DFT results

The recoil ejection of Ru from the surface of Ru(0001), with a quarter layer of O in hcp hollows (2×2) (Ru kicked along the outward surface normal, bonded by 9 Ru-Ru bonds, 1.23 Å beneath the topmost atom, 1.01 nm² supercell, T = 0 K) was studied in r2SCAN meta-GGA, where its average Ru-Ru bond length to the surface before the kick equals 2.65 Å, its net atomic charge from Bader analysis of the Ru atom about to be kicked equals 0.00 e and its average Bader charge on the bonded Ru neighbours prior to recoil equals 0.16 e.